Formula & Space group & Method & Formation energy from the elements [eV atom⁻¹] \\
\hline
La$_{2}$TiScO$_{6}$ & R$\bar{3}$ & SevenNet-0 (machine-learned potential) & -3.38 \\
Ge$_{7}$Si$_{5}$ & R3 & PET-OMat-S (machine-learned potential) & 0.02 \\
Sr$_{2}$InSbO$_{6}$ & P4/mmm & GGA-PBEsol & -2.17 \\
Sr$_{2}$TiZrO$_{6}$ & P4/mmm & r²SCAN & -3.48 \\